Calculated properties

Crystal & Space group & System & Functional & Remark & Result \\
\hline
Ni$_3$Cu$_4$ intermetallic & C2/m & (100) facet, 16.1 Å film & DFT-PBEsol & - & near-Fermi-level density of states (DOS, window half-width ≈ 0.2 eV) 0.981 states/eV per atom; spin polarization ratio near the Fermi energy -32.33 %; largest atomic spin magnetic moment 0.503 μB \\
strontium ruthenium rhodium silicide (Sr$_2$RuRhSi$_2$) & P$\bar{4}$m2 & neutral boron at an interstitial site, 24-atom cell, from the pure elements & mBEEF & doubtful: it includes the strain energy of another functional's geometry & E$_f$ 1.25 eV \\